{"formula": "(101) surface of α-cristobalite SiO2 with a single-silanol density of 4.9 nm⁻²", "case": "C atom (in a molecule with no bond to the surface; bonded to N and 3 C; one of 2 alike) of intact adsorbed Mo(NtBu)2(NMe2)2, coverage 0.61 per nm²", "xc": "PBEsol ΔSCF on r2SCAN+rVV10 geometries", "remark": "not checked against measurements", "core-level C 1s binding-energy shift (relative to C bonded to N and 3 C in gaseous Mo(NtBu)2(NMe2)2) [eV]": 0.51}
{"formula": "hexagonal La2O3", "case": "Hf dopant on a La site paired with an O self-interstitial, charge -1", "xc": "r²SCAN", "Bader charge of one O atom 1.0 Å from the defect center [e]": -1.31, "average Bader charge of 3 O atoms 2.4 Å from the defect center [e]": -1.37, "average Bader charge of 3 O atoms 2.9 Å from the defect center [e]": -1.39, "average Bader charge of 3 La atoms 3.2 Å from the defect center [e]": 2.11, "Bader charge of one O atom 3.2 Å from the defect center [e]": -1.39, "Bader charge of one O atom 3.4 Å from the defect center [e]": -1.33}
{"formula": "a single Ta adatom at a B step (with a triangular microfacet) of Co(0001)", "xc": "RPBE", "energy change for attachment to the step from the lower terrace, relative to the terrace site [eV]": -0.671}
{"formula": "clean β-Si3N4(10-10) surface", "case": "etch step CH2F2(g) → CH2F (on 1 N) + F (on 1 Si), with the surface's N-Si parted (CH2F2 breaking its C-F bond), 1.32 nm² cell", "xc": "transition-state theory on RPBE//r2SCAN+rVV10", "remark": "not checked against measurements", "log10 rate constant for passage from the start of the path through the transition state (s⁻¹, T = 25 °C)": 11.6, "log10 rate constant for passage from the start of the path through the transition state (s⁻¹, T = 250 °C)": 11.9, "log10 rate constant for passage from the start of the path through the transition state (s⁻¹, T = 600 °C)": 12.1}
{"formula": "amorphous In-Ga-Zn-O (In:Ga:Zn = 2:3:1)", "case": "In atom (with a share of the trapped electrons; neighbours O at 2.05, 2.16, 2.27 and 2.29 Å; nearest metal Ga at 2.57 Å; 3.15 Å from the defect) at interstitial H (charge -1; as a hydroxyl; nearest metals Ga at 2.3 Å, Zn at 2.5 Å, Zn at 2.8 Å, Ga at 2.9 Å and In at 2.9 Å)", "xc": "r²SCAN", "remark": "such values missed their lab check, which had only other elements; a learned potential made the glass; it may ionize in a larger cell; metals trap two of the electrons, and in HSE06 such forms are almost never as stable as charge +1", "nuclear quadrupole interaction constant C_Q(¹¹⁵In) [MHz]": -396, "electric field gradient asymmetry parameter": 0.36}
{"formula": "Si3Ge (P-4m2) with C on 1.56% of the Ge sites (1.9×10²⁰ cm⁻³)", "case": "ordered alloy, periodic array of neutral dopants, at the undoped r2SCAN lattice, no spin-orbit coupling", "xc": "TASK on r2SCAN geometries", "remark": "not checked against measurements", "calculated E_C − E_V of the undoped host [eV]": 0.756, "calculated lowest unoccupied minus highest occupied band energy in the doped supercell over the k-point set [eV]": 0.762}
{"formula": "Cl-terminated Si0.5Ge0.5(100)-(2×1) (one Cl per dimer atom)", "case": "C atom (in C4H10AlO; bonded to H, O and 2 C) of reacted AlMe2(OiPr) (split into C4H10AlClO (with Cl from the slab, with no bond to the surface) and CH3 (on Ge)), coverage 0.82 per nm²", "xc": "r2SCAN ΔSCF on r2SCAN+rVV10 geometries", "remark": "not checked against measurements; one random arrangement of the alloy; other products may be lower", "ΔBE(C 1s) vs. C bonded to H, O and 2 C in AlMe2(OiPr)(g) [eV]": -0.68, "initial-state part of the C 1s shift (relative to C bonded to H, O and 2 C in gaseous AlMe2(OiPr)) [eV]": 0.46, "C 1s CLS, final-state (screening) term, relative to C bonded to H, O and 2 C in gaseous AlMe2(OiPr) [eV]": -1.14}
{"formula": "monolayer CuSbP2Se6 in the CuInP2S6 structure", "case": "uniform polarization reversal at fixed lattice, starting with the dipole pointing up, s is the path length over all atoms", "xc": "r2SCAN+rVV10", "remark": "not checked against measurements", "vacuum-to-vacuum electrostatic potential step (top minus bottom, s = 0.28 Å) [V]": 0.28, "vacuum-to-vacuum electrostatic potential step (top minus bottom, s = 0.63 Å) [V]": 0.24, "vacuum-to-vacuum electrostatic potential step (top minus bottom, s = 1.06 Å) [V]": 0.16, "vacuum-to-vacuum electrostatic potential step (top minus bottom, s = 1.36 Å) [V]": 0.10, "vacuum-to-vacuum electrostatic potential step (top minus bottom, s = 1.83 Å) [V]": 0.06, "vacuum-to-vacuum electrostatic potential step (top minus bottom, s = 2.21 Å) [V]": 0.00}
{"formula": "C", "sg": "Fd-3m", "case": "Mg on C's site next to interstitial H, net spin 2 μB at charge +1 and 1 μB at charge 0", "xc": "HSE06", "remark": "such values missed their lab check", "relaxation energy in charge state +1, from the equilibrium geometry of charge state 0 [eV]": 0.18, "Huang–Rhys S of the final charge state +1 after a vertical transition at the geometry of charge state 0": 3.1, "effective phonon energy ħΩ in charge state +1, along the +1/0 configuration coordinate [meV]": 59, "relaxation energy in charge state 0, from the equilibrium geometry of charge state +1 [eV]": 0.18, "Huang–Rhys S of the final charge state 0 after a vertical transition at the geometry of charge state +1": 2.9, "effective phonon energy ħΩ in charge state 0, along the +1/0 configuration coordinate [meV]": 61}
{"formula": "a-InGaZnO4 (cooling rate 270 K/ps)", "case": "In atom (bonded to 5 O and 1 H; to 5 O without the defect; 2.10 Å from the defect) at two interstitial H from a split H2 (charge 0; as one H on metal and a hydroxyl; the metals nearest to either H are Zn at 1.7 Å, In at 2.1 Å, Zn at 2.5 Å, Zn at 2.5 Å and In at 2.7 Å)", "xc": "LAK on r2SCAN geometries", "remark": "such values missed their lab check, which had only other elements; a learned potential made the glass", "nuclear quadrupole interaction constant C_Q(¹¹⁵In) [MHz]": 193}
{"formula": "gas-phase reaction SiF(CH3)3 + HF → SiF2(CH3)2 + CH4", "xc": "ωB97X-D3(BJ)", "singlet TS entropy relative to isolated reactants (T = 298 K, p = 1 bar) [J/(mol K)]": -143.5, "ZPE correction to the singlet barrier height measured from the isolated reactants [kJ mol⁻¹]": 1.4}
{"formula": "gaseous AsMe2(tBu)", "case": "name: (tert-butyl)dimethylarsine", "xc": "ωB97M-V//ωB97X-D3(BJ)", "IP_vert [eV]": 8.24, "IE_ad [eV]": 7.65}
{"formula": "TiN(111) slab capped by a complete O plane in place of the next N plane, with one O–H bond per three capping O atoms", "case": "Ti atom (in Cl3Ti; bonded to 3 Cl, and to 3 O of the surface) of the adsorbed product of the step O-H* + TiCl4 → O-TiCl3* + HCl, coverage 1.08 per nm²", "xc": "r2SCAN ΔSCF on r2SCAN+rVV10 geometries", "remark": "its lab check passed, but had no case like this; an idealized termination; its calibration, in a metal, may not carry over; the product may have lower forms; less sure for a transition metal in a compound", "Ti 2p3/2 core-level binding energy relative to E_F (calibrated against one experimental peak) [eV]": 456.17}
{"formula": "amorphous In-Ga-Zn oxide (In:Ga:Zn = 2:1:3)", "case": "Zn atom (bonded to 4 O; 3.69 Å from the defect) at an O vacancy holding two H (charge +2; as one H on metal and a hydroxyl; the missing O was bonded to 4 In; nearest metals In at 2.2 Å, In at 2.2 Å, In at 2.5 Å, Zn at 3.0 Å and In at 3.1 Å)", "xc": "LAK on r2SCAN geometries", "remark": "such values missed their lab check; a learned potential made the glass; includes a lasting rearrangement of the glass", "⁶⁷Zn C_Q [MHz]": 27.0}
{"formula": "polar orthorhombic (Pca21) HfO2 with Sn on 6.25% of the cation sites", "case": "(001) film at 0% biaxial strain, one quasi-random Hf30Sn2O64 cell, lowest unconstrained path found for polarization reversal in 32 formula units", "xc": "r²SCAN", "remark": "not checked against measurements", "ΔE_sw (switching barrier) [meV per formula unit]": 40.8}
{"formula": "clean Sc2O3(111), bixbyite (D5_3) structure", "case": "reaction Sc* + TiF4(g) → [1 Ti in Sc's place, with 1 F adsorbed]* + ScF3(g) at a top Sc atom (originally bonded to 5 O), 1.67 nm² cell", "xc": "rev-vdW-DF2//r2SCAN+rVV10", "remark": "not checked against measurements", "conversion energy ΔE_conv [eV]": -0.08}